According to PBEsol, a slab cut parallel to the (100) plane of Co2ZrP2 (~7 Å thick, indexed on the ordered crystal's axes) has a density of states N(E) averaged over approximately E_F ± 0.2 eV of 0.796 states/eV per atom and a largest local magnetic moment (spin contribution) of 0.000 μ_B.

At the r2SCAN+rVV10 level, the Ga2IrSc (110) surface (#63) (thickness t = 3.8 Å) (remark: doubtful) shows a density of states N(E) averaged over approximately E_F ± 0.2 eV of 0.487 states/eV per atom.

At the PBEsol level, the Mo3V5 (110) surface (#123) (thickness t = 8.5 Å) shows a density of states N(E) averaged over approximately E_F ± 0.2 eV of 0.992 states/eV per atom.

According to HSE06, the Ni2RhBa2 (10-10) surface (#166) (thickness t = 3.7 Å) (remark: doubtful: a label or description may not fit the structure that was computed) has a density of states N(E) averaged over approximately E_F ± 0.2 eV of 0.458 states/eV per atom, a spin polarization around the Fermi energy of 27.76 % and a largest local magnetic moment (spin contribution) of 0.988 μ_B.

At the r2SCAN+rVV10 level, the Bi2Sn4P (10-11) surface (#166) (thickness t = 7.4 Å) (remark: doubtful) shows a density of states N(E) averaged over approximately E_F ± 0.2 eV of 0.429 states/eV per atom.

At the HSE06 level, the NiPtCoFe (11-20) surface (#160) (thickness t = 5.2 Å) (remark: doubtful: the run may have ended in a false, metastable or unconverged electronic or spin state) shows a density of states N(E) averaged over approximately E_F ± 0.2 eV of 0.325 states/eV per atom, a spin polarization around the Fermi energy of -1.02 % and a largest local magnetic moment (spin contribution) of 3.408 μ_B.

At the LDA level, the Cu4Pd4Pt (110) surface (#139) (thickness t = 11.4 Å) shows a density of states N(E) averaged over approximately E_F ± 0.2 eV of 0.851 states/eV per atom.

According to N12, the Zn5Pd (010) surface (#65) (thickness t = 11.5 Å) (remark: doubtful) has a density of states N(E) averaged over approximately E_F ± 0.2 eV of 0.263 states/eV per atom.

According to HISS, the CoMoNb2 (110) surface (#225) (thickness t = 8.8 Å) has a density of states N(E) averaged over approximately E_F ± 0.2 eV of 0.484 states/eV per atom, a spin polarization around the Fermi energy of 32.26 % and a largest local magnetic moment (spin contribution) of 1.903 μ_B.

At the HSE06 level, the GaInZn2Sr (100) surface (#107) (thickness t = 8.8 Å) shows a density of states N(E) averaged over approximately E_F ± 0.2 eV of 0.378 states/eV per atom.

According to r²SCAN, a slab cut parallel to the (100) plane of CuPtZr4 (~10 Å thick) has a density of states N(E) averaged over approximately E_F ± 0.2 eV of 1.084 states/eV per atom.

At the r²SCAN level, the (11-20) surface of Nb4AlSiC2 (P-6m2) (7.8 Å film) shows a density of states N(E) averaged over approximately E_F ± 0.2 eV of 0.552 states/eV per atom.

According to AM05, the CuTiHf (110) surface (#107) (thickness t = 8.6 Å) has a density of states N(E) averaged over approximately E_F ± 0.2 eV of 1.358 states/eV per atom.

At the WC level, the AuMn2N (11-20) surface (#166) (thickness t = 5.7 Å) shows a density of states N(E) averaged over approximately E_F ± 0.2 eV of 0.591 states/eV per atom, a spin polarization around the Fermi energy of -12.61 % and a largest local magnetic moment (spin contribution) of 3.165 μ_B.

At the vdW-DF level, the V (001) surface (#227) (thickness t = 4.6 Å) shows a density of states N(E) averaged over approximately E_F ± 0.2 eV of 1.468 states/eV per atom.

According to MS-PBEl, an isolated sheet of TiNb2Se6 (#12) (2-layer slab) has a density of states N(E) averaged over approximately E_F ± 0.2 eV of 0.557 states/eV per atom.

According to HSE06, a slab cut parallel to the (001) plane of Al12Cr (≈8 Å thick, Al → Zn substitution at the outermost Al sites) has a density of states N(E) averaged over approximately E_F ± 0.2 eV of 0.300 states/eV per atom and a largest local magnetic moment (spin contribution) of 3.285 μ_B.

According to r2SCAN+rVV10, SnZr2 (#129) has a density of states N(E) averaged over approximately E_F ± 0.2 eV of 0.721 states/eV per atom.

At the PBEsol level, the Zr8CN2 (001) surface (#12) (thickness t = 9.7 Å) shows a density of states N(E) averaged over approximately E_F ± 0.2 eV of 1.125 states/eV per atom.

According to r²SCAN, the AlAuTa2 (110) surface (#99) (thickness t = 8.0 Å) has a density of states N(E) averaged over approximately E_F ± 0.2 eV of 0.704 states/eV per atom.

According to r2SCAN+SOC, the Ni6Fe (10-11) surface (#148) (thickness t = 4.1 Å) has a density of states N(E) averaged over approximately E_F ± 0.2 eV of 0.796 states/eV per atom, a largest local magnetic moment (spin contribution) of 3.105 μ_B and a maximum absolute site-resolved orbital moment m_orb of 0.054 μ_B.

According to PBEsol, the PdZr2Ge2 (100) surface (#127) (thickness t = 13.2 Å) has a density of states N(E) averaged over approximately E_F ± 0.2 eV of 0.652 states/eV per atom.

According to r2SCAN+SOC, the WNb8 (110) surface (#139) (thickness t = 6.9 Å) has a density of states N(E) averaged over approximately E_F ± 0.2 eV of 1.181 states/eV per atom.

According to HSE06+D3(BJ), an isolated sheet of ReMoSe4 (#59) (4-layer slab) has a density of states N(E) averaged over approximately E_F ± 0.2 eV of 0.355 states/eV per atom.

According to PBEsol, Al3RhLa3Ge2 (#189) has a density of states N(E) averaged over approximately E_F ± 0.2 eV of 0.375 states/eV per atom, a modulus of rigidity (Hill average) of 49.32 GPa, an E_Hill of 123.5 GPa, a C11 of 120.9 GPa, a C12 of 50.68 GPa and a C13 of 63.69 GPa.

According to PBEsol, a slab cut parallel to the (100) plane of NiRuMo2 (approximately 8 Å in thickness, {110}-oriented in the parent tetragonal frame, platinum in place of the outermost nickel) has a density of states N(E) averaged over approximately E_F ± 0.2 eV of 0.909 states/eV per atom.

At the r2SCAN+SOC level, the Ir2TaZr (110) surface (#123) (thickness t = 4.2 Å) shows a density of states N(E) averaged over approximately E_F ± 0.2 eV of 0.941 states/eV per atom.

According to HSE12, Bi2AgPt (#164) has a density of states N(E) averaged over approximately E_F ± 0.2 eV of 0.283 states/eV per atom and a ⟨v_F⟩ of 9.450 10⁵ m/s.

According to PBEsol, the TiTa3C4 (11-20) surface (#166) (thickness t = 7.8 Å) has a density of states N(E) averaged over approximately E_F ± 0.2 eV of 0.351 states/eV per atom.

At the PBEsol level, the (100) surface of Ta3NbP4 (Imm2) (6.6 Å film) shows a density of states N(E) averaged over approximately E_F ± 0.2 eV of 0.569 states/eV per atom.

According to PBEsol, ordered W0.5Mo0.5Ge2 (#123) has a density of states N(E) averaged over approximately E_F ± 0.2 eV of 0.268 states/eV per atom.

According to optB86b-vdW, the InAgAu (110) surface (#107) (thickness t = 15.2 Å) has a density of states N(E) averaged over approximately E_F ± 0.2 eV of 0.302 states/eV per atom.